Simulation summary

## IrTaSi (space group F$\bar{4}$3m, no. 216)
GW (G0W0@PBEsol) results
computed bandgap: 1.12 eV